Q: What does r2SCAN+rVV10 give for BaSnAsO (space group No. 186)?
A: The real part of the dielectric constant at a wavelength of 633 nm is 8.8 and the imaginary part of the dielectric function at 633 nm is 5.8.

Task: estimate the DFT (r2SCAN) result for intermetallic Sr2YIn3 (space group No. 65).
Answer: average Sr Bader charge 1.27 e, average Y Bader charge 1.47 e and average In Bader charge -1.34 e

Task: estimate the r2SCAN + SOC result for HgZnSeS (space group R3m).
Answer: hole-band spin splitting 11 meV, valence-band spin-splitting coefficient α 0.14 eV Å, conduction-band spin splitting Δ_c 0.00 meV and CB spin-splitting coefficient α 0.23 eV Å

Task: estimate the r2SCAN+rVV10 result for K2CdSb(SH)S3 (space group P-1).
Answer: average K Bader charge 0.84 e, average Cd Bader charge 0.89 e, average Sb Bader charge 1.15 e, average H Bader charge -0.05 e and average S Bader charge -0.91 e

Task: estimate the DFT (r2SCAN) result for Sr3CePu2N6 (strontium cerium plutonium nitride) (space group No. 12).
Answer: electron m* at 16° relative to [10−1] 1.8 m₀, electron m* at 26° relative to [101] 3.9 m₀ and electron effective mass along the b axis 5.1 m₀

Task: estimate the r2SCAN+rVV10 shifted to the HSE06 gap result for Se2F (space group P1).
Answer: index of refraction at 30° to the b-axis for a wavelength of 589 nm 2.38, refractive index n for 589 nm light polarised nearly normal to the b–c plane 2.88 and principal index of refraction at λ = 589 nm with vibration direction 53° from c 4.67

Q: What does r2SCAN+rVV10 give for Rb2CdNp2Se6 (space group C2/m)?
A: The average Rb Bader charge is 0.81 e, the average Cd Bader charge is 0.91 e, the average Np Bader charge is 1.93 e and the average Se Bader charge is -1.06 e.

Task: estimate the DFT (r2SCAN) result for K3BaAc2O6 (potassium barium actinium oxide) (space group No. 12).
Answer: principal component of the electric field gradient at the barium site 14.9 ×10²¹ V/m², EFG asymmetry parameter η at the Ba site 0.24, size of the Ba NMR quadrupolar coupling C_Q 85.0 MHz, highest NQR transition frequency for Ba 42.9 MHz, principal component of the electric field gradient at the actinium site 44.7 ×10²¹ V/m² and EFG asymmetry parameter η at the Ac site 0.16

Task: estimate the DFT (r2SCAN) result for YCuS2 (yttrium copper sulfide) (space group No. 14).
Answer: average Bader volume of Y 14.3 Å^3, average Bader volume of Cu 12.5 Å^3 and average Bader volume of S 23.8 Å^3

Task: estimate the DFT (r2SCAN) result for intermetallic La11Zn4In9 (space group No. 65).
Answer: average La Bader charge 1.18 e, average Zn Bader charge -0.91 e and average In Bader charge -1.03 e

Q: What does DFT (r2SCAN) give for Tm5Re2O12 (thulium rhenium oxide) (space group No. 12) (remark: 4f levels left out; 4f moments left out)?
A: The band gap pressure coefficient is -3.9 meV/GPa, the theoretical band-gap deformation potential dE_g/d ln V is 0.75 eV, the theoretical dE_g^dir/d ln V is 0.72 eV, the logarithmic volume derivative of the magnetic moment is 0.28 and the bulk modulus −V(∂P/∂V) is 191 GPa.

Q: What does r2SCAN+U shifted to the HSE06 gap give for Ba2CuMgMo2F14 (space group No. 15)?
A: The refractive index extrapolated to infinite wavelength is 1.60, the high-frequency relative permittivity is 2.57, the n(589 nm) is 1.68, the long-wavelength Δn is 0.031, the birefringence Δn at 589 nm is 0.111 and the energy at which direct absorption first reaches 1 per micrometre is 2.39 eV.